DFT results

crystal  space group  method  result
barium strontium antimonide BaSr$_2$Sb$_2$  P$\bar{3}$m1  r²SCAN+rVV10  bulk modulus 27 GPa
MgPd$_3$Ag intermetallic  C2/c  r²SCAN  interband part of Im ε(ω) at a photon energy of 0.5 eV 42; interband part of Im ε(ω) at a photon energy of 0.75 eV 27; interband part of Im ε(ω) at a photon energy of 1 eV 24; interband part of Im ε(ω) at a photon energy of 1.25 eV 24; interband part of Im ε(ω) at a photon energy of 1.5 eV 21; interband part of Im ε(ω) at a photon energy of 2 eV 17